Computed values

We ran LDA on ordered Hf1.5Ti1.5C2 in P3m1 (P = 16 GPa) and found that its density of states within about 0.2 eV of the Fermi level is 0.404 states/eV per atom.
We ran r2SCAN on HfTiNbN3 in P3m1 and found that its density of states within about 0.2 eV of the Fermi level is 0.397 states/eV per atom.
We ran PBE on beta′-ZnAg in Pm-3m and found that its density of states within about 0.2 eV of the Fermi level is 0.250 states/eV per atom.
When MnFe3 in P-6m2 is calculated with AM05, the density of states within about 0.2 eV of the Fermi level is 1.202 states/eV per atom and the mean Fermi velocity is 3.197 10⁵ m/s.
When CsCl-type ScAg is calculated with PBE, the density of states within about 0.2 eV of the Fermi level is 0.851 states/eV per atom, the mean Fermi velocity is 4.344 10⁵ m/s, the Drude plasma energy (mean over directions) is 4.810 eV and the resistivity times mean free path, ρλ (mean over directions) is 10.76 10⁻¹⁶ Ω m².
We ran PBE on ZrNbF6 in Fm-3m and found that its density of states within about 0.2 eV of the Fermi level is 1.094 states/eV per atom.
We ran r2SCAN+rVV10 on ordered In2S1.5Te1.5 in R3m and found that its density of states within about 0.2 eV of the Fermi level is 0.273 states/eV per atom.
We ran PBE on rock salt ZrC and found that its density of states within about 0.2 eV of the Fermi level is 0.153 states/eV per atom, its mean Fermi velocity is 5.610 10⁵ m/s, its shear modulus (Hill average) is 166.1 GPa, its Young's modulus (Hill average) is 399.7 GPa, its elastic constant C11 is 470.3 GPa and its elastic constant C12 is 102.1 GPa. In the lab, it shows a shear modulus of 170 GPa (single crystal), a Young's modulus of 414 GPa (cubic), a C11 of 472 GPa (cubic, single crystal, 298 K) and a C12 of 99 GPa (rock salt, single crystal).
When TaPt2Te6 in C2/m (P = 4.5 GPa) is calculated with LDA, the density of states within about 0.2 eV of the Fermi level is 0.500 states/eV per atom.
When TiTaO4 in P-4m2 (P = 4.5 GPa) is calculated with TPSS, the density of states within about 0.2 eV of the Fermi level is 0.613 states/eV per atom, the spin polarisation near the Fermi level is 78.23 % and the largest spin moment on one atom is 0.705 μB.
We ran PBEsol on Sr2InVO6 in P4/mmm (on the lattice of Ba2InVO6) and found that its density of states within about 0.2 eV of the Fermi level is 0.087 states/eV per atom.
We ran BLYP on MgAl2CGe in P3m1 (P = 6 GPa) and found that its density of states within about 0.2 eV of the Fermi level is 0.146 states/eV per atom.
When ordered Hf0.8Ti0.2C in Immm is calculated with WC, the density of states within about 0.2 eV of the Fermi level is 0.145 states/eV per atom.
We ran GFN1-xTB (tight binding) on PbGe7 in P3m1 and found that its density of states within about 0.2 eV of the Fermi level is 0.112 states/eV per atom.
We ran LDA on ordered NbAs0.25P0.75 in Pmm2 (under biaxial strain of +2% in the (001) plane, other dimensions fixed) and found that its density of states within about 0.2 eV of the Fermi level is 0.161 states/eV per atom.
When IrCoAl2 in P4/mmm is calculated with PBE, the density of states within about 0.2 eV of the Fermi level is 0.308 states/eV per atom, the spin polarisation near the Fermi level is 21.89 % and the largest spin moment on one atom is 0.313 μB.
We ran PBE+D3(BJ) on LiMnNBr in P-6m2 (P = 4 GPa) and found that its density of states within about 0.2 eV of the Fermi level is 0.473 states/eV per atom, its spin polarisation near the Fermi level is 11.17 % and its largest spin moment on one atom is 3.693 μB.
When ordered PdNiSi0.5Ge1.5 in Pm is calculated with PBE, the density of states within about 0.2 eV of the Fermi level is 0.324 states/eV per atom.
When Ni6BSi2 in P-62m (+0.8% (10-10) biaxial strain) is calculated with PBE, the density of states within about 0.2 eV of the Fermi level is 0.458 states/eV per atom, the energy relative to the unstrained cell is 1.102 meV/atom and the mean in-plane stress, positive in tension is 2.131 GPa.
We ran LDA on WMo3N4 in P-3m1 and found that its density of states within about 0.2 eV of the Fermi level is 0.355 states/eV per atom.
When PbGe9 in Imm2 (-4.5% uniaxial strain along [100], other dimensions held) is calculated with LAK, the density of states within about 0.2 eV of the Fermi level is 0.051 states/eV per atom.
We ran PBE on TaMoCo3Ni3 in Pm and found that its density of states within about 0.2 eV of the Fermi level is 0.720 states/eV per atom.
When IrCuAl2 in P4/mmm (-1% (100) biaxial strain) is calculated with LDA, the density of states within about 0.2 eV of the Fermi level is 0.290 states/eV per atom.
We ran r2SCAN on Pt3PdSiGe3 in Pm and found that its density of states within about 0.2 eV of the Fermi level is 0.247 states/eV per atom.